Task: estimate the GGA-PBEsol result for a random distribution of interstitial oxygen in orthorhombic titanium silicide TiSi2 (space group Fddd) (2.9 for every 100 atomic sites of the perfect crystal) (remark: the interstitials may not be on their most stable site).
Answer: g(EF), electronic density of states per atom at the Fermi level 0.35 states/(eV atom)

Task: estimate the r²SCAN-D4//ωB97X-D3(BJ) result for the reaction CuI2(g) + e⁻ → CuI⁺(g) + I⁻(g) + e⁻ (remark: not checked against measurements; the double hybrid and the other functionals disagree).
Answer: 0 K thermochemical limit for the reaction 8.10 eV

Q: What does r²SCAN+rVV10 give for the reaction Si-O + H2O → Si-OH + H-O of one molecule with one Si-O bond in porous carbon-doped oxide (SiCOH) with a methyl-to-silicon ratio of 2:3 (Si27C18O45H54 supercell) (for one 1.61 Å Si–O bond chosen for its low-energy transition state, attacked Si coordinated by 4 O, leaving O by 2 Si, Si–O–Si angle 133°) (remark: this method missed its lab check on reaction energies; the glass is a bond-switching model)?
A: The reaction energy relative to the gas-phase molecule and the pristine glass (negative = exothermic) is -0.22 eV.

Q: What does GGA-PBEsol give for antisite disorder in Al3V (space group I4/mmm) (D022 structure, long-range order parameter 0.75, where 1 is ordered and 0 random)?
A: The closest V···V contact is 2.44 Å, the smallest separation between any vanadium atom and its nearest aluminum neighbour is 2.57 Å and the closest Al···Al contact is 2.59 Å.

Task: estimate the r²SCAN with HSE06 band edges result for a carbon dopant on an oxygen site in cubic Sc2O3 (remark: such peaks were too low in GaN).
Answer: emission peak energy for radiative hole capture in charge state +1 1.88 eV

Task: estimate the r²SCAN molecular dynamics result for the recoil ejection of SiCl3 from the surface of slab of Si0.5Ge0.5(100)-(2×1) with each dimer atom capped by a single H and HCl subsequently added at an areal density of 2.4 nm⁻² (recoil: 3.928 eV to whole SiCl3, direction: outward normal, surface attachment: 1 Si-Ge bond, depth of group's Si below highest atom: 1.08 Å, cell: 1.22 nm², temperature: 0 K, one trajectory).
Answer: net potential-energy increase ΔEp after 22.79 fs 0.53 eV, net potential-energy increase ΔEp after 46.99 fs 1.25 eV, net potential-energy increase ΔEp after 77.79 fs 2.08 eV, net potential-energy increase ΔEp after 119.59 fs 2.82 eV and net potential-energy increase ΔEp after 185.59 fs 3.32 eV

Task: estimate the r²SCAN result for interstitial H (charge 0; as H on metal; nearest metals Zn at 1.7 Å, In at 2.1 Å, Zn at 2.4 Å, Zn at 2.9 Å and In at 3.0 Å) in non-crystalline In-Zn oxide of metal composition In:Zn = 1:1 (remark: not checked against measurements; a learned potential made the glass; the structure isn't a minimum in HSE06; this form is never the stable one in HSE06).
Answer: overall ESR hyperfine broadening from In, Ga and H nuclei (standard deviation σ) 25.8 mT, residual In, Ga and H hyperfine-induced ESR width without the dominant nucleus (SD of the full spectrum about its centre) 14.7 mT and effective fraction of the ~160-atom cell over which the spin is delocalised (participation ratio) 0.051

Task: estimate the r²SCAN result for an O atom (bonded to 1 Ga and 2 Zn; to 1 Ga and 3 Zn without the defect; 2.36 Å from the defect) at an O vacancy holding one H (charge -1; as H on metal; the missing O was bonded to 1 Ga and 3 Zn; nearest metals Ga at 1.7 Å, Zn at 2.0 Å, Zn at 2.7 Å, Zn at 3.1 Å and Zn at 3.2 Å) in a-InGaZnO (In:Ga:Zn = 1:3:6) (remark: such values missed their lab check; a learned potential made the glass; it may ionize in a larger cell; metals trap two of the electrons, and in HSE06 such forms are almost never as stable as charge +1).
Answer: electric quadrupole coupling constant C_Q of the O-17 nucleus 5.03 MHz and asymmetry parameter of the nuclear quadrupole interaction 0.55

Task: estimate the r²SCAN+rVV10 result for monoclinic (P21/c) ZrO2 with Sn on 12.5% of the cation sites (stress-free, one quasi-random Zr28Sn4O64 cell).
Answer: direction-averaged clamped-strain static permittivity 19.3, ε_min^S (static, smallest principal value) 15.8, second-largest principal static permittivity at constant strain 20.1 and maximum principal value of the clamped static dielectric tensor (constant strain) 22.0

Q: What does LC-ωPBE-D3(BJ)/SMD//B3LYP-D4 give for aqueous-phase scission of the silicon–oxygen bond in SiF3-OSi(OH)2F (a molecular model for SiO2) by HF (associative pathway, 3 additional explicit waters, etchant concentration 1 mol/L) (remark: this method missed its lab check)?
A: The largest free energy barrier at 25 °C measured from the reactants or any preceding minimum is 24.0 kJ mol⁻¹ and the base-10 logarithm of the per-bond Eyring rate in s⁻¹ at 25 °C and an etchant concentration of 1 mol L⁻¹ is 8.6.

Q: What does r²SCAN+rVV10 give for W-doped monoclinic HfO2 (P21/c) with 12.5% of cation sites doped and charge-compensating cation vacancies on 6.25% of cation sites (zero stress, one Hf26W4O64 special quasirandom structure (SQS))?
A: The effective coordination of W atoms is 4.9, the average bond distance of W to its bonded neighbors is 1.899 Å, the effective coordination of Hf atoms is 6.6, the average bond distance of Hf to its bonded neighbors is 2.117 Å, the effective coordination of O atoms is 3.1 and the average bond distance of O to its bonded neighbors is 2.081 Å.

Q: What does r²SCAN with HSE06 band edges + a polaron self-interaction correction give for a zinc dopant on a boron site in monoclinic Al7BN8 (space group Cm) (ordered alloy, at the chemical-potential limit that minimizes the defect formation energy, μ_Zn = 0 eV and μ_B = -1.72 eV referenced to the elements) (remark: the host itself is unstable; the chemical potentials are unsure; not converged with the cell's size; not checked against measurements)?
A: The defect formation energy at the valence band maximum (q = 0) is -0.01 eV.

Task: estimate the r²SCAN + T-matrix and Boltzmann transport result for an interstitial iron atom in Ge (q = +1, S = 3/2, without phonon–carrier scattering, n_def = 1×10²⁰ cm⁻³) (remark: this method missed its lab check on dopants that give free carriers; leaves out scattering by the defect's spin or reorientation; rough, as its electronic state depends on the k-points; rough, as an atom is too loosely held to be harmonic).
Answer: phononic thermal conductivity kph at 200 K 45.0 W/(m·K), phononic thermal conductivity kph at 400 K 26.6 W/(m·K) and phononic thermal conductivity kph at 600 K 19.0 W/(m·K)

Q: What does LAK + Boltzmann transport give for bcc W(100) surface with one N adatom per surface cell (surface cell area 161 Å²) (remark: the same calculation in r2SCAN missed its lab check; the bare face reconstructs in this cell)?
A: The diffuse scattering fraction 1 - p (0 for specular scattering) is 0.638, the Δρ·d per surface, thick-film limit is 14.63 μΩ cm nm, the σd (diffuse scattering, per defect) is 44.4 Å² and the surface-defect resistivity increase times thickness, referred to the clean surface, per 1 nm⁻² of defects is 10.17 μΩ cm nm.

Task: estimate the HSE result for an yttrium dopant on an indium site in bixbyite In2O3 (space group Ia-3) (net charge +1, electron spin 1/2, host In site with 6 bonds to O averaging 2.19 Å, symmetry close to C2).
Answer: net spin magnetization summed over all In sites -0.04 electrons, net spin magnetization summed over all O sites 1.04 electrons and net spin magnetization summed over all Y sites 0.00 electrons

Task: estimate the r²SCAN+rVV10 result for Pca2₁ ZrO2 ((001) film, -2% biaxial strain, homogeneous switching with exchange of the polar and spacer layers).
Answer: volume per cation site (TS) 33.04 Å³ and calculated energy band gap (at the transition state) 4.70 eV